Calculated properties

compound; space group; method; bulk modulus B [GPa]
NaCuMnSe2; P3m1; r2SCAN meta-GGA; 42